First-principles data

formula; symmetry; system; functional; remark; result; experiment
cubic Sc3NbO; Pm-3m; -; MACE-MPA-0 (machine-learned potential); -; compression modulus 101 GPa; -
γ-indium monoselenide; -; -; r2SCAN+D4; -; mean atomic volume 30 Å³/atom; -
triclinic Ag2ZnSiS2TeSe; P1; -; DFT-LDA; -; hole effective mass (harmonic mean over directions) 0.843 m_e; -
monoclinic ordered Ta0.25Nb0.75PO; Cm; -; HSE; -; enthalpy of formation -1.2 eV atom⁻¹; -
CaCu2SiS4; I-42m; on the lattice of SrCu2SiS4; r²SCAN; without LO-TO splitting; highest optical phonon frequency at Γ 507 cm^-1; -
orthorhombic Al2NP; Pmc2_1; -; GGA-PBEsol; -; "isotropic aggregate VP 8.744 km/s; vt (polycrystal) 4.794 km/s; Debye temperature from elastic constants 649.2 K"; -
tetragonal TiSi3C4; P-4m2; -; AK13; -; "average high-frequency dielectric constant 8.501; direction-averaged n(0) 2.916"; -
BaSrTe2O6; R-3; -; GGA-PBEsol; without LO-TO splitting; highest optical phonon frequency at Γ 698 cm^-1; -
tetragonal La4In2O; I4/mmm; -; GGA-PBEsol; -; mean atomic volume 29 Å³/atom; -
cubic CdSe (cadmium selenide); Fm-3m; -; PET-MAD-S 1.6 (machine-learned potential); without LO-TO splitting; highest optical phonon frequency at Γ 96 cm^-1; CdSe (wurtzite, P63mc): zone-centre TO phonon 170 cm⁻¹ (E1)
WPt2Cu; P4/mmm; -; r2SCAN+SOC; -; mean atomic volume 14 Å³/atom; -
TiZn2Si; P4/mmm; -; DFT-LDA; -; mean atomic volume 13 Å³/atom; -